DFT results

## orthorhombic Ni12GaB5 (space group No. 71)
r²SCAN results
2p-projected electron count per B site in the occupied bands: 2.7
centre of gravity of the occupied B 2p states with respect to the Fermi energy: -5.44 eV

## monoclinic Ba3Sn4Ge2 (space group No. 12)
r²SCAN results
distance between the nearest tin and germanium atoms: 2.76 Å
distance between the nearest barium and germanium atoms: 3.29 Å

## ScPd8Al2 (space group Immm)
r²SCAN results
distance between the nearest palladium and aluminum atoms: 2.54 Å
distance between the nearest scandium and palladium atoms: 2.70 Å

## C16H20FNO2 (space group P1)
r²SCAN+rVV10 results
electron effective mass m_e* (10° off the b-axis): 5.5 m_0
electron eff. mass (10° off the (100) normal): 9.3 m_0
m_e* at 3° from the ab-plane normal: 19 m_0